CaPd<sub>2</sub>SnSb in P4/nmm was studied in r²SCAN, where its worst-axis resistivity scaling figure of merit ρ<sub>0</sub> × λ equals 16.5 ×10⁻¹⁶ Ω m². Within r2SCAN+rVV10, the 121Sb Mössbauer spectrum of Tl2AcSbS4 in Imma is found to have a Sb isomer shift δ (vs. InSb) of -8.32 mm/s, a Sb quadrupole coupling constant of 1.03 mm/s, a V<sub>zz</sub>(Sb) of -2.34 ×10²¹ V/m² and a quadrupole asymmetry parameter for antimony of 0.90. Within r²SCAN, Cu5InGe in P4/mmm is found to have a 4s orbital population per Ge atom (occupied states) of 1.5, a band center ε_4s − E<sub>F</sub> of occupied Ge states of -9.45 eV, a 4p orbital population per Ge atom (occupied states) of 3.6 and a band center ε_4p − E<sub>F</sub> of occupied Ge states of -3.90 eV. Within r2SCAN+U, BaLa<sub>3</sub>Ti<sub>4</sub>O<sub>12</sub> in P1 is found to have a V<sub>zz</sub>(Ba) of -5.70 ×10²¹ V/m², a quadrupole asymmetry parameter for barium of 0.15, a magnitude of the Ba quadrupole coupling constant of 32.5 MHz and a maximum barium nuclear quadrupole resonance (NQR) frequency of 16.3 MHz.